Simulation summary

vdW-DF-C09 run on lonsdaleite-type tin (remark: doubtful) finished: density of states within about 0.2 eV of the Fermi energy = 0.042 states/eV per atom
PBEsol run on WMoSi4 (Cmmm), (100) surface, 11.2 Å film finished: density of states within about 0.2 eV of the Fermi energy = 0.400 states/eV per atom
rev-vdW-DF2 run on C54 titanium digermanide (#70), (100) slab, 5.0-Å-thick slab finished: density of states within about 0.2 eV of the Fermi energy = 0.748 states/eV per atom
vdW-DF-cx run on ZnRu2Ge (#123) finished: density of states within about 0.2 eV of the Fermi energy = 1.038 states/eV per atom, mean carrier speed at the Fermi energy = 3.594 10⁵ m/s
PBE run on Bi2Ca (#63), (001) slab, 11.3-Å-thick slab finished: density of states within about 0.2 eV of the Fermi energy = 0.607 states/eV per atom
r2SCAN+D3(BJ)-ATM run on Nb2AsP (Imm2), (010) surface, 15.3 Å film finished: density of states within about 0.2 eV of the Fermi energy = 0.392 states/eV per atom
PBE run on PtNiSi2 (Pmc21), (010) surface, 17.4 Å film finished: density of states within about 0.2 eV of the Fermi energy = 0.427 states/eV per atom
RPBE run on hafnium nitride (#194), (10-10) slab, 10.8-Å-thick slab finished: density of states within about 0.2 eV of the Fermi energy = 0.363 states/eV per atom
PBE run on Co3Ta, slab model of the (0001) surface, ≈10 Å thick, Co → Ag substitution at the outermost Co sites finished: density of states within about 0.2 eV of the Fermi energy = 0.651 states/eV per atom, spin polarization ratio near the Fermi energy = -33.01 %, largest on-site spin moment = 0.517 μ_B
PBE run on SnAuY (#186), (10-10) slab, 16.3-Å-thick slab finished: density of states within about 0.2 eV of the Fermi energy = 0.384 states/eV per atom
vdW-DF-C09 run on Ti2GeSi3 (C2), (100) surface, 4.2 Å film finished: density of states within about 0.2 eV of the Fermi energy = 0.600 states/eV per atom
r2SCAN run on Ni2CoSi6 (#139), (100) slab, 5.7-Å-thick slab finished: density of states within about 0.2 eV of the Fermi energy = 0.514 states/eV per atom
PBEsol run on IrRuO4 (#65), (010) slab, 12.6-Å-thick slab finished: density of states within about 0.2 eV of the Fermi energy = 0.562 states/eV per atom
r2SCAN+D3(BJ) run on copper, slab model of the (001) surface, ≈7 Å thick, Cu → Al substitution at the outermost Cu sites finished: density of states within about 0.2 eV of the Fermi energy = 0.464 states/eV per atom
PBEsol run on SnInAu2 (#31) finished: density of states within about 0.2 eV of the Fermi energy = 0.378 states/eV per atom
PBEsol run on PbSr (#63) finished: density of states within about 0.2 eV of the Fermi energy = 0.446 states/eV per atom
LDA run on MoTiC (#156) finished: density of states within about 0.2 eV of the Fermi energy = 0.670 states/eV per atom, mean carrier speed at the Fermi energy = 2.017 10⁵ m/s
RPBE run on AgZn2Sr (#123), (110) slab, 9.7-Å-thick slab finished: density of states within about 0.2 eV of the Fermi energy = 0.557 states/eV per atom
PBEsol run on IrRuSi4 (#166), (11-20) slab, 3.8-Å-thick slab finished: density of states within about 0.2 eV of the Fermi energy = 0.418 states/eV per atom
PBEsol run on WNb (#65), (100) slab, 8.0-Å-thick slab finished: density of states within about 0.2 eV of the Fermi energy = 0.998 states/eV per atom
rev-vdW-DF2 run on 3R-niobium diselenide, two-dimensional crystal, 3-layer slab (remark: doubtful: the k-mesh, or the interpolation on it, may be too coarse) finished: density of states within about 0.2 eV of the Fermi energy = 0.912 states/eV per atom
PBEsol run on chromium tetraboride (#71) finished: density of states within about 0.2 eV of the Fermi energy = 0.099 states/eV per atom
r2SCAN run on CoRu3 (#12), (001) slab, 13.7-Å-thick slab finished: density of states within about 0.2 eV of the Fermi energy = 1.062 states/eV per atom, spin polarization ratio near the Fermi energy = 6.90 %, largest on-site spin moment = 1.670 μ_B
r2SCAN run on hexagonal close-packed aluminum, (10-10) slab, 12.3-Å-thick slab (remark: doubtful) finished: density of states within about 0.2 eV of the Fermi energy = 0.402 states/eV per atom
PBEsol run on In2NAs (#160) finished: density of states within about 0.2 eV of the Fermi energy = 0.186 states/eV per atom
revPBE run on nickel arsenide, slab model of the (11-20) surface, ≈7 Å thick, Ni → Mn substitution at the outermost Ni sites finished: density of states within about 0.2 eV of the Fermi energy = 0.727 states/eV per atom, spin polarization ratio near the Fermi energy = -16.38 %, largest on-site spin moment = 2.572 μ_B
PBEsol run on WTaGeSi3 (#38), (010) slab, 4.6-Å-thick slab finished: density of states within about 0.2 eV of the Fermi energy = 0.802 states/eV per atom
PBE run on AlCuNi (#156), (11-20) slab, 8.0-Å-thick slab finished: density of states within about 0.2 eV of the Fermi energy = 0.620 states/eV per atom
PBEsol run on Ni3Pd (#11), (010) slab, 3.6-Å-thick slab finished: density of states within about 0.2 eV of the Fermi energy = 1.658 states/eV per atom, spin polarization ratio near the Fermi energy = -78.81 %, largest on-site spin moment = 0.806 μ_B
PBEsol run on Au2Pd (#139), (001) slab, 5.9-Å-thick slab (remark: doubtful) finished: density of states within about 0.2 eV of the Fermi energy = 0.451 states/eV per atom
PBEsol run on rutile vanadium dioxide (#136), (100) slab, 11.5-Å-thick slab finished: density of states within about 0.2 eV of the Fermi energy = 0.478 states/eV per atom, spin polarization ratio near the Fermi energy = 86.42 %, largest on-site spin moment = 1.239 μ_B
PBE run on IrWO4 (#65), (010) slab, 13.5-Å-thick slab finished: density of states within about 0.2 eV of the Fermi energy = 0.363 states/eV per atom